{"formula": "wurtzite GaN", "case": "(Li(Ga)–F(i)) defect complex, charge -2, spin 1/2, about Cs symmetry, nucleus: Ga with 4 N at 1.88 to 1.97 Å, 1.88 Å from the atom with the most spin", "xc": "hybrid DFT (HSE06)", "remark": "the isotropic part lacks core polarization", "isotropic ⁶⁹Ga hyperfine coupling a [MHz]": -101, "axial ⁶⁹Ga hyperfine coupling b (A∥ = a + 2b) [MHz]": 2.38}